1. gaseous Ru(cod)(CO), name: carbonyl(1,5-cyclooctadiene)ruthenium: ωB97M-V//ωB97X-D3(BJ) change in the cation's energy on relaxing from the neutral's geometry -0.62 eV, change in the anion's energy on relaxing from the neutral's geometry -0.26 eV
2. CrB-type NiZr, r²SCAN meta-GGA geometry, axes labelled b, c, a from longest to shortest: r2SCAN + Boltzmann transport with a constant mean free path (remark: this method missed its lab check; the lattice has imaginary phonons at 295 K in one or more functionals; the bands' parts of the mean Hall coefficient nearly cancel, so unequal scattering could change even its sign) apparent carrier density from the size of the mean Hall coefficient at 295 K 23.9 ×10²² cm⁻³, Hall mobility at 295 K per nm of mean free path 0.164 cm²/(V s)
3. amorphous Ga2O3, Ga atom (neighbours O at 1.82, 1.88, 1.89 and 1.92 Å; nearest metal Ga at 3.15 Å; 4.19 Å from the defect) at an O vacancy (charge +1; the missing O was bonded to 3 Ga; nearest metals Ga at 1.8 Å, Ga at 1.8 Å, Ga at 2.8 Å, Ga at 3.1 Å and Ga at 3.6 Å): HSE06 on r2SCAN geometries (remark: not checked against measurements; a learned potential made the glass; this method's Ga and In couplings were 30 to 70% too small in two measured radicals; the isotropic part lacks core polarization; this form is never the stable one in HSE06) isotropic ⁶⁹Ga hyperfine coupling 60.7 MHz, principal ⁶⁹Ga hyperfine value (smallest in size) 57.6 MHz, principal ⁶⁹Ga hyperfine value (middle in size) 57.8 MHz, principal ⁶⁹Ga hyperfine value (largest in size) 66.6 MHz
4. rock salt AlN with Sc on 37.5% of the cation sites, stress-free, one quasi-random Al30Sc18N48 cell: DFT-PBEsol lattice constant a 4.230 Å
5. single-atom Cl adsorbate on the mixed Co+Si termination of CoSi2(110): optB88-vdW//rev-vdW-DF2 (remark: the same calculation in rev-vdW-DF2 missed its lab check on binding energies) harmonic free energy of adsorption at 10 Pa (200 °C) -2.34 eV, harmonic free energy of adsorption at 10 Pa (300 °C) -2.13 eV, harmonic free energy of adsorption at 10 Pa (400 °C) -1.93 eV
6. fragmentation of Si(CH3)3(OC(CH3)(CHC(CH3)(O))) adsorbed on Mo(110) into the surface species Si(CH3)3 and 2,4-pentanedionate, acac: acetylacetonate: rev-vdW-DF2 (remark: this method missed its lab check; it probably has a faster way to split) activation barrier from the adsorbed reactant 0.63 eV, energy of the transition state relative to the gas-phase reactant -2.74 eV
7. gamma-ZrH, structure optimized with r2SCAN: PBEsol + Boltzmann transport with a constant mean free path (remark: the same calculation in r2SCAN missed its lab check; the mean Hall coefficient's sign depends on the scattering that is assumed; so anisotropic that a polycrystal's value can lie far from the mean) ordinary weak-field Hall coefficient at 295 K (negative if electron-like) (field along a) -1.00 ×10⁻¹⁰ m³/C, ordinary weak-field Hall coefficient at 295 K (negative if electron-like) (field along c) 1.50 ×10⁻¹⁰ m³/C, ordinary weak-field Hall coefficient at 295 K (negative if electron-like) (averaged over directions) -0.168 ×10⁻¹⁰ m³/C
8. SiH(CH3)2* → Si(CH3)2* + H* on Ru(0001): rev-vdW-DF2 (remark: this method missed its lab check) activation barrier from the adsorbed reactant 0.05 eV
9. Al2MgO4 spinel (space group Fd-3m), As replacing Al (AsAl), under the most favourable growth conditions for the dopant, Δμ_As = 0 eV and Δμ_Al = -5 eV relative to the elemental phases: r2SCAN with HSE06 band edges (remark: not checked against measurements) formation energy with Fermi level at valence band top (charge +2) -4.66 eV, formation energy with Fermi level at valence band top (charge +1) -0.85 eV, formation energy with Fermi level at valence band top (charge 0) 2.51 eV, formation energy with Fermi level at valence band top (charge -1) 8.75 eV, formation energy with Fermi level at valence band top (charge -2) 14.75 eV, formation energy with Fermi level in mid gap 2.51 eV
10. polar dissociation of an isolated Nb(OH)3 molecule to Nb(OH)2⁺ and OH⁻ by electron impact: CCSD(T)//ωB97X-D3(BJ) (remark: not checked against measurements; a ground state's spin is unsure) thermochemical threshold energy at 0 K 9.97 eV
11. asymmetric 38.8° grain boundary (-8 -11 10)/(16 -5 -2) (Σ95) in L12 Al3Sc: DFT-r2SCAN excess volume per area 0.47 Å, shortest Al-Al distance 2.55 Å, shortest Al-Sc distance 2.68 Å, shortest Sc-Sc distance 3.08 Å
12. gaseous SnClI3, name: chlorotriiodotin: r2SCAN-D4//ωB97X-D3(BJ) (remark: not checked against measurements) vertical ionization energy 9.19 eV, adiabatic ionization energy 9.22 eV, adiabatic electron affinity 2.92 eV
13. Cl2 on β-Si3N4(0001) with surface coverages of 6.0 NH2/nm² and 6.0 NH/nm², non-dissociative adsorption, θ = 0.67 nm⁻²: rev-vdW-DF2//r2SCAN+rVV10 (remark: not checked against measurements) adsorption energy (negative if bound) -0.72 eV
14. iPrOH adsorbed on hydroxylated wurtzite ZnO(10-10), with 3.0 terminal OH, 3.0 bridging OH and 3.0 H2O per nm², non-dissociative adsorption, θ = 0.75 nm⁻²: r2SCAN+rVV10 shortest hydrogen bond (O-H···O, from the adsorbate's H to the acceptor) 1.58 Å, largest change in O-H bond length on adsorption 0.050 Å
15. bulk InF3 (space group R-3c), etch reaction InF3(s) + CH3OH(g) → InF2(OCH3)(g) + HF(g): ωB97M-V//r2SCAN+rVV10 (remark: only r2SCAN+rVV10 has a lab check's verdict) overall reaction energy per atom removed 3.81 eV
16. oxygen vacancy (V_O) close to the interface between amorphous ZrO2 and amorphous Al2O3, at a depth of 5.7 Å in amorphous ZrO2 from interface 1, 3-fold coordinated by Zr: DFT-HSE06 (remark: one site in one model) net spin moment (charge state +2) 0.00 μB, shortest distance across the vacancy, Zr-Zr (charge state +2) 3.87 Å
17. cubic CdTe (space group F-43m), under (111)[11-2] shear, all other stress components relaxed: RPBE true shear stress (at 1.4% shear strain) 0.13 GPa, true shear stress (at 3.5% shear strain) 0.33 GPa, true shear stress (at 7% shear strain) 0.62 GPa, true shear stress (at 10.5% shear strain) 0.88 GPa, true shear stress (at 14% shear strain) 1.10 GPa, true shear stress (at 17.5% shear strain) 1.29 GPa
18. cleavage of the bond between Al and one N(CH3)2 ligand in Al(N(CH3)2)2(Me-amd)* yielding Al(N(CH3)2)(Me-amd)* and N(CH3)2* on the Al/Rh termination of RhAl(110), Me-amd: N,N'-dimethylacetamidinate: harmonic transition-state theory on rev-vdW-DF2 (remark: this method missed its lab check on barriers; the barrier may be far too high, as the path may not begin at the reactant's lowest pose) log10 of the forward rate constant in s⁻¹ (200 °C) 5.4, log10 of the forward rate constant in s⁻¹ (300 °C) 7.0, log10 of the forward rate constant in s⁻¹ (400 °C) 8.0, log10 of the backward rate constant in s⁻¹ (300 °C, per site at unit coverages) 1.8, log10 of the reaction probability per collision from the gas (300 °C) 0.0
19. c-Si, Si–As complex (Si_{i}–As_{Si}), most favourable atomic arrangement for each defect charge: DFT-HSE06 relaxation volume (charge +1, Fermi level at the valence band top) 17.1 Å³, relaxation volume (charge +1, Fermi level at the conduction band bottom) 14.2 Å³, slope of the formation energy with tensile biaxial strain in the (001) plane (charge +1, Fermi level at the valence band top, minimum over orientations) -166 meV/%, slope of the formation energy with tensile biaxial strain in the (001) plane (charge +1, Fermi level at the valence band top, maximum over orientations) -113 meV/%, slope of the formation energy with tensile strain under uniaxial stress along [110] (charge +1, Fermi level at the valence band top, minimum over orientations) -139 meV/%, slope of the formation energy with tensile strain under uniaxial stress along [110] (charge +1, Fermi level at the valence band top, maximum over orientations) -17 meV/%
20. Pt/a-Al2O3/Pt metal–insulator–metal (MIM) stack with (111) electrode faces, at interface 2: DFT-r2SCAN (remark: one small model of the interface; the same calculation in HSE06 failed its lab check) electron barrier from the Fermi level to the oxide's CBM 2.13 eV
21. bare NiSi (010) substrate (Pnma axes, b < a, c), Cl atom (bonded to Hf, and to Ni of the surface; one of 2 alike) of intact adsorbed HfCl4, surface coverage 0.89 nm⁻²: r2SCAN ΔSCF on r2SCAN+rVV10 geometries (remark: not checked against measurements; the thin slab distorts; the surface is metastable, as it has a lower form) core-level Cl 2p3/2 binding-energy shift (relative to Cl bonded to Hf in gaseous HfCl4, after adding the adsorbate-free surface's work function) -2.45 eV, initial-state part of the Cl 2p3/2 shift (relative to Cl bonded to Hf in gaseous HfCl4, after adding the adsorbate-free surface's work function) -0.16 eV, final-state (screening) part of the Cl 2p3/2 shift (relative to Cl bonded to Hf in gaseous HfCl4, after adding the adsorbate-free surface's work function) -2.29 eV
22. amorphous In-Zn oxide (In:Zn = 2:1), O atom (neighbours In at 2.13 Å (which has 6 O), In at 2.16 Å (4 O), In at 2.20 Å (5 O), In at 2.57 Å (6 O); 2.88 Å from the defect) at an O vacancy holding one H (charge -1; as H on metal; the missing O was bonded to 3 In; nearest metals In at 2.0 Å, In at 2.0 Å, In at 2.2 Å, In at 3.3 Å and In at 3.8 Å): DFT-r2SCAN (remark: not checked against measurements; a learned potential made the glass; the structure isn't a minimum in HSE06; it may ionize in a larger cell; metals trap two of the electrons, and in HSE06 such forms are almost never as stable as charge +1; includes a lasting rearrangement of the glass; without the cell's charged background, about 0.2 eV higher per unit of positive charge; with the core hole its sign may differ) initial-state O 1s binding-energy shift (relative to its element's mean in the defect-free film) 0.30 eV, initial-state O 1s binding-energy shift (relative to the same atom without the defect) 0.51 eV
23. gaseous 1-ethylcyclopentadiene (EtCpH), C atom (bonded to H and 2 C; C-C 1.35 to 1.46 Å; the higher in binding energy of 2 such), gas phase, single molecule: r2SCAN+rVV10 bond length C-H 1.08 Å
24. free-standing (001) slab of tetragonal (P42/nmc) ZrO2 with 6 cation layers, indices referred to a 3.6 × 3.6 × 5.2 Å cell, 1 × (2 N substituting for 3 O) per 26 Å² surface cell on each side: r2SCAN on r2SCAN+rVV10 geometries (remark: not checked against measurements; it may have no barrier to the lower form; only metastable) surface energy (mean of both faces, relative to the crystal and free NH3 and H2O at 0 K) 5.3 J/m², energy relative to the bulk monoclinic (P21/c) phase and free NH3 and H2O at 0 K 1510.9 meV per cation, energy change from the bare film (per 3 O replaced by 2 N, taking up NH3 and giving off H2O, negative if favorable) 6.353 eV, magnitude of the difference between its faces' vacuum levels 0.01 eV
25. one titanium atom per cell adsorbed on CsCl-type NiAl(110), in-plane cell area 93 Å²: LAK + Boltzmann transport (remark: the same calculation in r2SCAN missed its lab check on pure metals) diffuseness 1 - p of electron scattering (share of drift momentum lost, 0 if specular) 0.549, added resistivity times thickness per surface of a thick film (averaged over current directions) 7.64 μΩ cm nm, added resistivity times thickness per surface of a thick film (current along [001]) 5.69 μΩ cm nm, added resistivity times thickness per surface of a thick film (current along [1-10]) 9.60 μΩ cm nm, diffuse-scattering cross-section per defect 30.0 Å², rise in resistivity times thickness over the clean surface's, scaled to one defect per nm² 4.17 μΩ cm nm
26. a-InZnO (In:Zn = 1:3), O atom (bonded to 1 In and 3 Zn; 3.78 Å from the defect) at an O vacancy (charge 0; the missing O was bonded to 3 In and 1 Zn; nearest metals In at 2.0 Å, In at 2.0 Å, In at 2.7 Å, Zn at 2.7 Å and Zn at 2.9 Å): LAK on r2SCAN geometries (remark: such values missed their lab check; a learned potential made the glass; it may ionize in a larger cell) quadrupole coupling C_Q of ¹⁷O 2.79 MHz
27. amorphous SiO2 with 4.1 OH per nm², butyltrihydroxysilane adsorbed, 1.45 nm² cell: r2SCAN+rVV10 (remark: not checked against measurements; one patch of a glass that a learned potential made; the slab has a lower form) molecular adsorption energy (negative if bound) -1.39 eV
28. BaTiO3 with the perovskite structure, monodomain epitaxial (111) film, misfit strain -2%, R3m symmetry, a ≤ b ≤ c in pseudocubic notation, at 0 K and constant strain: r2SCAN+rVV10 with PBEsol's Born charges and ε∞ (remark: this method missed its lab check; functionals disagree over twofold along one direction; the cell is polar, so this may be a frozen ferroelectric's response) lowest principal static permittivity 44.5, middle principal static permittivity 71.7, highest principal static permittivity 71.9
29. La-substituted wurtzite Al0.83Sc0.17N (12.5% cation-site substitution), fully relaxed, single Al34Sc8La6N48 SQS: r2SCAN+rVV10 mean Born effective charge of N (perpendicular to c) -2.86 e, mean Born effective charge of N (along c) -3.00 e
30. amorphous InGaZnO4 with 6.9×10¹⁴ OH/cm², reaction O-H* + O-Zr(C5H5)(NMe2)2* → (O)2Zr(C5H5)(NMe2)* + HNMe2 (later ligand exchange; following O-H* + ZrCp(NMe2)3 → O-Zr(C5H5)(NMe2)2* + HNMe2; the grafted Zr is bonded to two O of the surface), slab model with a 1.16 nm² lateral cell: HSE06-D3(BJ)//r2SCAN+rVV10 (remark: not checked against measurements; may be largely strain; one patch of a glass that a learned potential made) reaction energy (to the separated products) 1.56 eV, reaction energy (to the adsorbed products, before desorption) 0.25 eV, desorption energy of the gaseous product 1.31 eV
31. the gas-phase ligand exchange CuI + BH3 → CuH + BH2I: collision-limit rate theory on r2SCAN-D4//ωB97X-D3(BJ) (remark: not checked against measurements; no saddle was found, and the real rate may be far lower; one step's saddle wasn't found in DFT) log10 of an upper bound on the rate constant in cm³ molecule⁻¹ s⁻¹ (100 °C, high-pressure limit) -19.7, log10 of an upper bound on the rate constant in cm³ molecule⁻¹ s⁻¹ (200 °C, high-pressure limit) -17.4, log10 of an upper bound on the rate constant in cm³ molecule⁻¹ s⁻¹ (300 °C, high-pressure limit) -15.9, log10 of an upper bound on the rate constant in cm³ molecule⁻¹ s⁻¹ (400 °C, high-pressure limit) -14.8
32. single gas-phase pair of neutral Sr and Sb atoms, energy: CM frame, scattering: classical, potential: repulsive part, state: lowest found: scalar-relativistic Hartree-Fock (remark: not checked against measurements) momentum-transfer cross section (at 100 eV) 5.67 Å², momentum-transfer cross section (at 300 eV) 3.42 Å², momentum-transfer cross section (at 1000 eV) 1.86 Å², momentum-transfer cross section (at 3000 eV) 0.981 Å²